Compound; System; Functional; Remark; E_removal (easiest site found, any ligands from the surface) [eV]
silicon (100) surface, initially bare with p(2×2) buckled dimers, with 13.5 × 10¹⁴ Br atoms/cm² adsorbed; removal of one surface atom as SiBr4(g), surface area of 1.18 nm² per cell; r2SCAN+rVV10; "not checked against measurements; a rebuilt layer, which a real surface needn't reach; an upper bound"; 1.32
clean Cu(110) surface after uptake of 2.8 F atoms/nm²; removal of one surface atom as CuF(g), surface area of 0.72 nm² per cell; r2SCAN+rVV10; "not checked against measurements; an upper bound"; 4.48